Crystal  Space group  System  Method  Remark  Ionization potential (IP) [eV]
Ga2TeSe  R3m  sheet, 2 layers  PBE0@PBE  doubtful  5.52
SnPbS<sub>2</sub>(110) surface  P4/mmm, No. 123  8.8 Å thin film  vdW-DF-cx  -  3.88
chalcopyrite CdGeAs<sub>2</sub>(110) surface  -  8.4 Å thin film  revTPSS  -  5.03
GeSiN<sub>2</sub>O(010) surface  Cm, No. 8  9.0 Å thin film  RPBE  -  6.27